{"compound": "GaPO4", "space_group": "C2221, orthorhombic", "method": "r2SCAN+D4", "mass density [g/cm^3]": 3.41, "formation energy ΔEcp relative to the most competing phases [meV atom⁻¹]": 13, "experiment": "density 3.26 g/cm³ (orthorhombic (pseudotetragonal), metastable modification, X-ray density)"}
{"compound": "Li3Sn2Cl7", "space_group": "Cm", "method": "GGA-PBEsol", "mass density [g/cm^3]": 3.33}
{"compound": "CaThF6", "space_group": "I213, cubic", "method": "r²SCAN", "mass density [g/cm^3]": 5.58, "formation energy ΔEcp relative to the most competing phases [meV atom⁻¹]": 63, "cohesive energy Ec [eV atom⁻¹]": 5.96}
{"compound": "LiBiSn2Te4", "space_group": "C2/m", "method": "r2SCAN+rVV10", "mass density [g/cm^3]": 6.53, "formation energy ΔEcp relative to the most competing phases [meV atom⁻¹]": 14, "cohesive energy Ec [eV atom⁻¹]": 3.08}
{"compound": "Li2BeSiS4", "space_group": "I-4, tetragonal", "method": "r²SCAN", "mass density [g/cm^3]": 2.09, "formation energy ΔEcp relative to the most competing phases [meV atom⁻¹]": -12, "cohesive energy Ec [eV atom⁻¹]": 4.15}
{"compound": "YThSbTe", "space_group": "R3m, rhombohedral", "method": "r²SCAN", "mass density [g/cm^3]": 7.67, "formation energy ΔEcp relative to the most competing phases [meV atom⁻¹]": 37, "cohesive energy Ec [eV atom⁻¹]": 5.02, "density of states at the Fermi energy [per eV per atom]": 0.63}
{"compound": "NaCaVO4", "space_group": "Cmcm, orthorhombic", "method": "GGA-PBEsol", "mass density [g/cm^3]": 3.07}
{"compound": "In6WO12", "space_group": "R-3, rhombohedral", "method": "r²SCAN", "mass density [g/cm^3]": 7.55, "formation energy ΔEcp relative to the most competing phases [meV atom⁻¹]": 7, "cohesive energy Ec [eV atom⁻¹]": 4.91}